First-principles data

- YAG garnet, ruthenium substituting for yttrium: DD-RSH-CAM closest ruthenium–oxygen distance, charge state +3 1.87 Å, Δr(Ru) from the lattice site, q = +3 0.61 Å, closest ruthenium–oxygen distance, charge state +2 1.91 Å, Δr(Ru) from the lattice site, q = +2 0.54 Å, closest ruthenium–oxygen distance, charge state +1 1.98 Å, Δr(Ru) from the lattice site, q = +1 0.55 Å